Calculated properties

SiBr₃CH₃(ads) → SiBr₃(ads) + CH₃(ads) on Mo/Si-terminated t-MoSi₂(110) was studied in rev-vdW-DF2 (remark: this method missed its lab check), where its activation energy from the adsorbed reactant equals 1.69 eV and its transition-state energy referenced to the vapor-phase reactant equals -0.60 eV.
strontium and hafnium co-doped AlN, hexagonal BN-like polymorph with planarity enforced, 12.5% and 12.5% of cation sites respectively (zero stress, one Al₃₆Sr₆Hf₆N₄₈ special quasirandom structure (SQS)) was studied in r2SCAN meta-GGA (remark: not checked against measurements), where its a equals 3.518 Å and its unit-cell parameter c equals 4.299 Å.
Within r2SCAN meta-GGA, a Zn atom (bonded to 5 O; 2.74 Å from the defect) at interstitial H (charge -1; as a hydroxyl; nearest metals Zn at 2.2 Å, In at 2.4 Å, In at 2.6 Å, Zn at 2.7 Å and Zn at 2.8 Å) in amorphous In-Ga-Zn oxide (In:Ga:Zn = 2:1:3) (remark: not checked against measurements; a learned potential made the glass; it may ionize in a larger cell; metals trap two of the electrons, and in HSE06 such forms are almost never as stable as charge +1; without the cell's charged background, about 0.2 eV higher per unit of positive charge; with the core hole its sign may differ) is found to have an initial-state zinc 1s core-electron binding energy minus its mean value in the film without defects of -0.06 eV and an initial-state ΔBE(Zn 1s) vs. the same atom without the defect of 0.18 eV.
Within r2SCAN meta-GGA, a Co_Hf center in hafnon (HfSiO₄) (N↑ − N↓ equivalent to 4 μB at q = -1 and 3 μB at q = -2) (remark: a real capture probably passes through an excited state; such barriers missed their lab check, and real ones can be far lower) is found to have a nonradiative hole capture barrier in the Marcus approximation, charge state -2 before capture of 0.50 eV.